An atomic S adsorbate on the (0001)-oriented surface of Ru in P63/mmc (unreconstructed vicinal (01-19), alternating A and B steps, mean terrace width 10.5 Å, S at the A step (close-packed, square microfacet), one per 8.1 Å of step, bonded to 2 step-foot, 2 step-edge and 1 terrace Ru) was studied in PBEsol, where its height above the unrelaxed step edge equals -0.24 Å, its offset from the unrelaxed step edge towards the lower terrace equals 1.93 Å and its shortest S-Ru distance equals 2.36 Å. Within PBEsol, the Ru impurity on the (111) surface of Rh in Fm-3m (Ru substituting for an edge Rh atom of the close-packed B-type step (triangular microfacet) on unreconstructed vicinal (332), terrace width 12.3 Å, one Ru per 8.0 Å of step) is found to have a height above the unrelaxed step edge of -0.15 Å, an offset from the unrelaxed step edge towards the lower terrace of -0.15 Å and a shortest Ru-Rh distance of 2.49 Å. An atomic H adsorbate on the (110)-oriented surface of AlNi in Pm-3m ((5 4 -1) vicinal without reconstruction, 10.5 Å wide terraces separated by steps running along [1-11], step-bound H with bonds to 1 edge Ni and 1 Ni at the bottom of the step, H–H spacing 9.9 Å along the step) was studied in PBEsol, where its height above the unrelaxed step edge equals -0.32 Å, its offset from the unrelaxed step edge towards the lower terrace equals 1.16 Å and its shortest H-Ni distance equals 1.66 Å. Within PBEsol, adsorbed atomic C on the (111) surface of Co in Fm-3m (unreconstructed, with the B step (close-packed, with a triangular microfacet), on the vicinal (332) surface with terraces 11.3 Å wide, one C per 7.3 Å of step, with C at the step, bonded to 1 Co of the step's foot, 2 Co of the terrace and 2 Co of the step's edge) is found to have a height above the unrelaxed step edge of -0.68 Å, an offset from the unrelaxed step edge towards the lower terrace of 1.67 Å and a shortest C-Co distance of 1.84 Å.